Computed values

Au2SiTe3 (space group Imm2), recoil-free γ-ray resonance absorption by gold-197
functional: r²SCAN+rVV10
quadrupole splitting (Au): 0.48 mm/s
field gradient Vzz (Au): 4.41 ×10²¹ V/m²
field gradient's asymmetry (Au): 0.36

TiGeTe6 (space group C2/m)
functional: HSE06 + spin-orbit coupling
undoped Seebeck coefficient (second, 600 K): -78 μV/K
undoped Seebeck coefficient (second, 900 K): -23 μV/K

scheelite lutetium orthovanadate, Cl_O, growth conditions most conducive to defect formation
functional: r²SCAN with HSE06 band edges
remark: further charges may be stable
formation energy with Fermi level at valence band top (charge +1): -1.13 eV

Cr5MnNb6 (space group Immm)
functional: r²SCAN + spin-orbit coupling
orbital moments (spins along b, Mn): 0.012 μB
orbital moments (spins along a, Mn): 0.011 μB

BiCa4SSb (space group I4mm), conduction electrons
functional: HSE06 + spin-orbit coupling
highest power factor over relaxation time (with a coefficient of at least 100 microvolt per K, 300 K): 4.0 ×10¹⁰ W/(m K² s)
highest power factor over relaxation time (with a coefficient of at least 100 microvolt per K, 600 K): 22 ×10¹⁰ W/(m K² s)

AlCoIrTi (space group F-43m)
functional: r²SCAN + spin-orbit coupling
orbital moments (spins along c, Co): 0.027 μB
orbital moments (spins along c, Ir): 0.018 μB
orbital moments (spins along a, Co): 0.029 μB
orbital moments (spins along a, Ir): 0.007 μB

beta-uranium sesquinitride
functional: HSE06 hybrid DFT
calculated band gap: 0.8 eV

Au2Ca2Ga (space group Immm)
functional: r2SCAN meta-GGA
quadrupole coupling size (Au): 349 MHz
highest NQR line (Au): 177 MHz

TlAgSe (space group Pnma)
functional: GW (G0W0@r²SCAN)
calculated band gap: 1.3 eV

AgAu3Hf2 (space group P4mm)
functional: r2SCAN meta-GGA
field gradient Vzz (Ag): 0.75 ×10²¹ V/m²

3R-molybdenum sulfide selenide (space group R3m), S_Mo
functional: HSE06 hybrid DFT
transition level above valence band (0/-1): 0.59 eV
transition level below conduction band (0/-1): 0.78 eV
transition level above valence band (-1/-2): 1.21 eV
transition level below conduction band (-1/-2): 0.17 eV

O4WZn2 (space group C2/c), Re_W
functional: r²SCAN with HSE06 band edges
transition level below conduction band (-2/-3): 0.21 eV

AgCuF6Ir (space group P42nm), recoil-free γ-ray resonance absorption by iridium-193
functional: r2SCAN meta-GGA
quadrupole splitting (Ir): -2.07 mm/s
field gradient Vzz (Ir): -12.4 ×10²¹ V/m²
field gradient's asymmetry (Ir): 0.70

Y3Au4Si4 (space group Immm)
functional: r2SCAN meta-GGA
field gradient Vzz (Au): -10.9 ×10²¹ V/m²
field gradient's asymmetry (Au): 0.57
quadrupole coupling size (Au): 144 MHz
highest NQR line (Au): 75.8 MHz

PtZr6Cl15 (space group Im-3m)
functional: r2SCAN meta-GGA
Curie temperature: 18 K

low quartz (silica), nearest-neighbor N_O–V_O pair
functional: HSE06 hybrid DFT
remark: N_O–v_O(0) is lower with its parts further apart
metastable transition level above valence band (0/-1): 3.69 eV
metastable transition level below conduction band (0/-1): 4.12 eV

CoNi5Rh4 (space group C2/m)
functional: r²SCAN + spin-orbit coupling
orbital moments (spins along [104], Co): 0.080 μB
orbital moments (spins along [−0.81 0 1], Co): 0.089 μB

AuHgNaS2 (space group Pccm)
functional: r²SCAN+rVV10
field gradient Vzz (Hg): -12.8 ×10²¹ V/m²
field gradient's asymmetry (Hg): 0.51

CuS7SiY3 (space group P63)
functional: r²SCAN + spin-orbit coupling
undoped carriers of each sign (900 K): 7.6e+14 per cm³

CuTe2Ti (space group P21/m)
functional: r²SCAN + spin-orbit coupling
orbital moments (spins along [4 0 −1], Ti): -0.023 μB

FeSe3V (space group P21)
functional: r²SCAN+rVV10
net moment: 0.0 μB per atom

CoCuLa2O6 (space group P21/c)
functional: r²SCAN+U
field gradient Vzz (La): -9.21 ×10²¹ V/m²
field gradient's asymmetry (La): 0.13
quadrupole coupling size (La): 45.9 MHz
highest NQR line (La): 9.82 MHz
field gradient Vzz (Cu): -1.29 ×10²¹ V/m²
field gradient's asymmetry (Cu): 0.26

Zr7Ag (space group Fm-3m)
functional: r2SCAN meta-GGA
electrons outside the atoms per formula unit: 0.08

hafnium titanate (space group P-1), Ti_i, growth conditions most conducive to defect formation
functional: r²SCAN with HSE06 band edges
remark: further charges may be stable
formation energy with Fermi level in mid gap: -1.78 eV